First-principles data

Crystal  Symmetry  Case  Theory  Remark  Result
V4Al3 (100) surface  I4/mmm  7.8 Å film  HSE06  doubtful: it includes the strain energy of another functional's geometry  E_surf 2.50 J m-2
SrPdAu4  P-6m2  Ba substituting for Sr, 1 in 6  r2SCAN  -  D(E) averaged from about 0.4 eV below to about 0.4 eV above EF 0.258 states/eV per atom
Ba3PdO4  I4/mmm  -  PBEsol  -  strong-absorption onset (α = 10 μm⁻¹) 3.094 eV; reflectance (589 nm) 21.18 %; RI at 589 nm 2.705; imaginary part of the refractive index at 589 nm 0.020; RI at 193 nm 1.894; imaginary part of the refractive index at 193 nm 1.242
NiSnSb  Pmn21  (100) surface, 10.3 Å film  PBEsol  -  D(E) averaged from about 0.2 eV below to about 0.2 eV above EF 0.545 states/eV per atom
B19 MoRh  -  -  LDA  -  D(E) averaged from about 0.2 eV below to about 0.2 eV above EF 0.773 states/eV per atom; Fermi-surface average of vF 5.174 10⁵ m/s
NbMoCr2C2  P4mm  (110) surface, 4.3 Å film  TM  -  D(E) averaged from about 0.2 eV below to about 0.2 eV above EF 0.731 states/eV per atom
Ba3Ga2 (110) surface  C2/c  6.1 Å film  r²SCAN+SOC  doubtful: it includes the strain energy of another functional's geometry  E_surf 0.34 J m-2
Ca3Ir2Ge4  C2/m  point defect Mn_{Ir}, 1 in 8  vdW-DF2  -  D(E) averaged from about 0.4 eV below to about 0.4 eV above EF 0.481 states/eV per atom; spin polarization near EF -5.29 %; cell spin magnetic moment 1.611 Bohr magnetons; largest atomic spin magnetic moment 1.820 Bohr magnetons